Relaxed structures from a DFT study of interstitial C at the coincidence interface of tetragonal MoSi2(110) with O-terminated α-quartz SiO2(0001)

They can include metastable forms and reference structures, such as a clean host or a free molecule. Learned potentials proposed many of the starting structures, and made any amorphous part.

A slab (CMo47O84Si129, net moment 1.7 μB), relaxed in r2SCAN with the first 48 atoms held:
261
Lattice="13.5521 0 0 6.7438 11.755 0 0 0 35.76" pbc="T T F"
Si 11.735 5.017 15.068
Si 16.52 6.663 15.313
Si 7.005 3.799 15.428
Si 12.997 10.16 15.391
Si 10.858 0.272 15.528
Si 2.146 1.629 15.549
O 11.549 3.495 15.582
Si 7.978 8.313 15.636
O 16.354 5.294 16.173
O 13.618 8.91 16.209
O 2.365 0.235 16.319
O 11.591 6.006 16.345
O 16.378 7.924 16.29
O 7.434 2.557 16.372
O 6.739 5.064 16.422
O 17.234 10.795 16.534
O 12.468 11.173 16.567
O 11.331 1.356 16.683
O 1.94 2.75 16.739
O 8.478 7.139 16.692
O 7.2 9.367 16.652
Si 11.523 3.014 17.177
Si 16.282 5.297 17.862
Si 13.972 9.064 17.891
Si 16.12 10.508 17.946
Si 11.7 5.409 17.984
Si 7.162 2.565 18.054
Si 7.144 5.148 18.103
Si 9.457 6.569 18.131
Si 7.121 10.484 18.069
Si 11.685 10.558 18.084
Mo 9.457 11.721 18.245
Si 2.705 2.8 18.276
Mo 13.926 4.008 18.313
Mo 7.139 7.89 18.349
Mo 16.287 7.909 18.286
Mo 18.447 11.67 18.331
Mo 7.171 0.005 18.384
Mo 4.936 3.928 18.43
Mo 9.439 3.941 18.351
Si 13.987 6.564 18.393
Mo 11.673 7.933 18.424
Si 9.317 1.348 18.528
Si 4.974 1.372 18.454
Si 4.962 6.47 18.463
Si 9.544 9.224 18.472
Si 18.451 9.164 18.571
Si 13.327 1.708 18.715
O 4.018 2.941 6.503
O 4.986 1.686 6.69
O 5.429 7.739 6.849
O 13.777 0.626 6.863
O 8.92 5.311 6.886
O 11.012 8.505 6.966
O 15.117 11.377 7.11
O 15.074 5.351 7.188
O 7.626 11.17 7.709
Si 4.433 2.48 7.997
O 8.366 6.205 8.111
O 17.596 9.546 8.067
O 11.45 7.614 8.236
O 15.633 4.367 8.335
Si 5.094 8.264 8.332
Si 9.086 4.778 8.403
O 16.236 9.177 8.428
Si 13.546 0.547 8.461
Si 10.579 8.976 8.452
Si 15.377 10.637 8.485
Si 14.601 5.572 8.723
O 5.466 3.345 8.87
O 3.417 1.702 8.966
O 8.161 3.587 8.967
O 9.076 8.892 8.96
O 12.12 0.211 9.08
O 10.516 4.705 9.111
O 6.396 8.836 9.108
O 13.121 5.21 9.18
O 11.346 10.196 9.183
O 4.346 7.209 9.311
O 14.043 10.126 9.265
O 14.308 1.577 9.436
O 16.227 11.61 9.483
O 15.197 6.77 9.617
Si 6.766 3.548 9.797
Si 7.783 8.754 9.907
Si 11.769 5.091 10.046
Si 2.24 1.772 10.06
Si 12.688 10.22 10.106
Si 10.924 0.047 10.152
Si 16.658 7.014 10.31
O 6.631 4.96 10.57
O 7.831 7.364 10.734
O 6.847 2.327 10.846
O 2.297 3.209 10.778
O 11.477 6.482 10.827
O 7.869 10 10.946
O 10.854 1.417 11
O 12.667 11.581 10.988
O 2.453 0.578 11.139
O 11.971 3.877 11.104
O 3.41 5.646 11.136
O 12.581 8.936 11.086
O 17.999 10.538 11.129
O 16.55 8.272 11.332
Si 7.287 6.075 11.53
Si 6.498 1.089 11.808
Si 2.72 4.363 11.816
Si 12.04 7.621 11.831
Si 11.323 2.639 11.919
Si 8.499 11.106 11.929
Si 17.296 9.47 12.123
O 8.595 5.432 12.247
O 14.879 4.825 12.499
O 7.881 0.683 12.562
O 6.132 6.5 12.576
O 13.291 7.012 12.645
O 10 3.186 12.686
O 3.797 3.755 12.845
O 10.803 8.071 12.795
O 7.25 11.662 12.802
O 5.361 1.56 12.874
O 12.451 2.076 12.944
O 9.649 10.47 12.884
O 16.195 10.28 13.004
O 18.443 8.819 13.08
Si 9.336 4.508 13.334
Si 14.186 5.938 13.437
Si 15.329 11.479 13.645
Si 13.248 0.926 13.744
Si 4.568 2.669 13.743
Si 5.538 7.472 13.715
Si 10.365 9.306 13.743
O 10.549 5.351 14.017
O 15.357 6.734 14.196
O 8.23 4.088 14.431
O 13.206 5.15 14.447
O 11.713 9.812 14.478
O 14.146 10.862 14.539
O 12.171 0.048 14.614
O 9.581 0.607 14.608
O 4.425 6.691 14.582
O 6.829 7.839 14.637
O 14.324 1.653 14.71
O 3.458 1.942 14.671
O 5.636 3.469 14.653
O 9.279 8.84 14.869
Mo 1.566 1.972 20.507
Si 8.339 3.291 20.514
Si 12.811 3.397 20.527
Si 6.067 4.567 20.54
Si 10.57 4.593 20.461
Si 15.077 4.618 20.498
Si 10.585 7.222 20.542
Si 15.122 7.238 20.526
Si 8.279 8.503 20.545
Si 12.829 8.549 20.521
Si 8.316 11.128 20.504
Si 12.837 11.112 20.517
Si 17.315 11.126 20.501
Si 8.299 0.643 20.62
Si 3.797 0.654 20.557
Mo 6.055 1.974 20.63
Mo 10.597 1.962 20.602
Si 3.814 3.316 20.573
Mo 3.803 5.922 20.619
Mo 8.318 5.918 20.55
Mo 12.838 5.935 20.572
Si 6.076 7.207 20.585
Si 17.302 8.513 20.63
Mo 6.062 9.818 20.63
Mo 10.553 9.837 20.639
Mo 15.094 9.821 20.626
Si 12.835 0.566 20.679
Mo 2.672 0.041 22.839
Si 4.951 1.333 22.815
Si 9.48 1.345 22.818
Si 13.99 1.35 22.822
Si 2.666 2.639 22.809
Si 7.193 2.63 22.841
Si 11.708 2.646 22.831
Mo 4.931 3.941 22.836
Mo 9.456 3.943 22.816
Mo 13.967 3.944 22.795
Si 7.201 5.254 22.791
Si 11.709 5.264 22.805
Si 16.225 5.257 22.825
Si 4.914 6.55 22.814
Si 9.426 6.546 22.772
Si 13.95 6.568 22.779
Mo 11.699 7.87 22.826
Si 9.438 9.176 22.814
Si 13.968 9.183 22.807
Si 18.484 9.175 22.849
Si 11.7 10.481 22.848
Si 16.201 10.467 22.819
Mo 7.21 0.029 22.875
Mo 11.725 0.031 22.855
Mo 7.178 7.863 22.854
Mo 16.218 7.864 22.862
Si 7.173 10.461 22.858
Si 15.098 4.608 25.044
Si 10.59 7.227 25.041
Si 3.786 0.654 25.083
Si 8.333 0.694 25.149
Si 12.841 0.684 25.108
Mo 1.563 1.991 25.061
Mo 6.056 1.976 25.111
Mo 10.605 2.011 25.105
Si 3.814 3.286 25.132
Si 8.338 3.312 25.076
Si 12.824 3.295 25.127
Si 6.031 4.566 25.062
Si 10.569 4.587 25.078
Mo 3.788 5.889 25.072
Mo 8.315 5.892 25.056
Mo 12.853 5.91 25.064
Si 6.042 7.196 25.122
Si 15.089 7.231 25.067
Si 8.301 8.485 25.104
Si 12.82 8.519 25.085
Si 17.373 8.526 25.131
Mo 6.027 9.808 25.126
Mo 10.552 9.823 25.076
Mo 15.088 9.834 25.113
Si 8.291 11.118 25.107
Si 17.36 11.14 25.085
Si 12.837 11.143 25.157
Mo 13.99 3.979 27.24
Si 7.095 5.184 27.218
Si 11.631 5.312 27.243
Si 9.472 6.647 27.248
Mo 11.706 7.863 27.223
Mo 11.796 0.032 27.334
Si 4.894 1.175 27.341
Si 13.991 1.437 27.277
Si 7.251 2.652 27.284
Mo 9.395 4.062 27.319
Si 16.218 5.46 27.329
Mo 7.148 7.739 27.303
Mo 16.242 7.987 27.265
Si 16.255 10.674 27.293
Mo 9.338 11.722 27.287
Mo 7.228 0.07 27.354
Si 9.599 1.5 27.399
Si 2.686 2.469 27.36
Mo 4.918 3.872 27.361
Si 4.886 6.533 27.399
Si 13.903 6.57 27.422
Si 9.475 9.143 27.351
Si 13.927 9.244 27.376
Si 7.18 10.234 27.37
Si 11.623 10.42 27.371
Mo 18.396 9.15 27.773
Mo 11.878 2.812 27.992
C 12.749 1.223 28.832
Si 2.634 3.978 29.08
Si 8.328 5.803 29.102
Si 5.986 2.125 29.173
Si 15.51 9.495 29.231
Si 7.271 11.751 29.247
Si 12.887 5.125 29.289
